With HSE06 on r2SCAN geometries, we obtain for an In atom (neighbours O at 2.08, 2.08, 2.09, 2.21 and 2.25 Å; nearest metal In at 3.18 Å; 4.88 Å from the defect) at an O vacancy with one H 2.2 Å away (charge 0; as H on metal; the missing O was bonded to 2 In and 1 Ga; the metals nearest to the vacant site are Ga at 1.7 Å, In at 2.0 Å, In at 2.4 Å, Ga at 3.4 Å and Zn at 3.5 Å) in amorphous In-Ga-Zn oxide (In:Ga:Zn = 3:1:2) (remark: not checked against measurements; a learned potential made the glass; this method's Ga and In couplings were 30 to 70% too small in two measured radicals; the isotropic part lacks core polarization; this form is never the stable one in HSE06) an isotropic hyperfine interaction with the indium-115 nucleus of 123 MHz, a smallest-magnitude principal value of the ¹¹⁵In hyperfine tensor of 118 MHz, a middle eigenvalue of the In-115 hyperfine matrix (ordered by magnitude) of 118 MHz and a largest-magnitude principal value of the ¹¹⁵In hyperfine tensor of 132 MHz.

With LAK on r2SCAN geometries, we obtain for an In atom (neighbours O at 2.09, 2.11, 2.20, 2.20 and 2.27 Å; nearest metal Ga at 2.97 Å; 6.0 Å from the defect) at an O vacancy holding one H (charge 0; as H on metal; the missing O was bonded to 2 In, 1 Ga and 1 Zn; nearest metals In at 2.1 Å, Zn at 2.2 Å, In at 2.3 Å, Ga at 3.2 Å and Ga at 3.4 Å) in amorphous InGaZnO₄ generated with a cooling rate of 270 K/ps (remark: not checked against measurements; a learned potential made the glass; it may ionize in a larger cell; the isotropic part lacks core polarization; this form is never the stable one in HSE06) an isotropic hyperfine interaction with the indium-115 nucleus of 148 MHz, a smallest-magnitude principal value of the ¹¹⁵In hyperfine tensor of 146 MHz, a middle eigenvalue of the In-115 hyperfine matrix (ordered by magnitude) of 147 MHz and a largest-magnitude principal value of the ¹¹⁵In hyperfine tensor of 150 MHz.

With r²SCAN, we obtain for an In atom (neighbours O at 2.04, 2.05, 2.10 and 2.28 Å; nearest metal Ga at 3.07 Å; 2.33 Å from the defect) at an O vacancy with one H 3.4 Å away (charge 0; as H on metal; the missing O was bonded to 3 In and 1 Ga; the metals nearest to the vacant site are In at 1.6 Å, Ga at 2.2 Å, In at 2.3 Å, In at 3.3 Å and Ga at 3.6 Å) in amorphous InGaO_x (In/Ga = 1/1) (remark: not checked against measurements; a learned potential made the glass; this method's Ga and In couplings were 30 to 70% too small in two measured radicals; the isotropic part lacks core polarization; this form is never the stable one in HSE06) an isotropic hyperfine interaction with the indium-115 nucleus of 738 MHz, a smallest-magnitude principal value of the ¹¹⁵In hyperfine tensor of 690 MHz, a middle eigenvalue of the In-115 hyperfine matrix (ordered by magnitude) of 694 MHz and a largest-magnitude principal value of the ¹¹⁵In hyperfine tensor of 828 MHz.

Calculations on the metal with the most spin at an O vacancy (charge +1) in amorphous InGaO_x (In/Ga = 2/1) with r²SCAN (remark: not checked against measurements; a learned potential made the glass; this method's Ga and In couplings were 30 to 70% too small in two measured radicals; the isotropic part lacks core polarization; such forms are almost never the stable ones; most sites may ionize in a larger cell; some sites aren't minima in HSE06) yield a ⟨A_iso(¹¹⁵In)⟩ over 10 sites where that is In of 2413 MHz, an isotropic ¹¹⁵In HFCC (minimum over 10 sites with In as that atom) of 1479 MHz, a maximum isotropic ¹¹⁵In hyperfine coupling constant among 10 sites where that atom is In of 4152 MHz, a variation (1σ) of the isotropic hyperfine coupling constant of the ¹¹⁵In nucleus over 10 sites where that metal is In of 900 MHz, an a_iso(¹¹⁵In), mean of 6 sites with 4 O bonded of 2532 MHz and an a_iso(¹¹⁵In), mean of 3 sites with 5 O bonded of 2006 MHz.